First-principles data

## C6Cs2IrLiN6 (Fm-3m), +2.4% biaxial strain parallel to (001)
GGA-PBEsol results
mean electron effective mass: 0.57 electron masses

## AlB3N3P (Pmm2)
PBE+D3(BJ) results
mean electron effective mass: 0.48 electron masses